Simulation summary

r²SCAN+rVV10 predicts that MgP2Se6Zn8 in Imm2 has a shear modulus of 32 GPa and a Young's modulus of 82 GPa.
r²SCAN+U+rVV10 gives F4Ti in P1 a shear modulus of 15 GPa and a Young's modulus of 35 GPa.